gas-phase reaction Zn(GeH3)Cl → ZnCl + GeH3 / a collision-limit estimate on ωB97M-V//PBE0-D3(BJ) (remark: not checked against measurements) / log10 of an upper bound on the high-pressure rate constant in s⁻¹ at 200 °C: -13.8 / log10 of an upper bound on the high-pressure rate constant in s⁻¹ at 300 °C: -8.3 / log10 of an upper bound on the high-pressure rate constant in s⁻¹ at 400 °C: -4.4